Formula; Symmetry; Theory; Surface energy [J/m²]
Hg₂Zr(100) surface; P4/mmm, No. 123; r²SCAN; 0.77
Al₃InO₆(0001) surface; R3, No. 146; r²SCAN; 1.55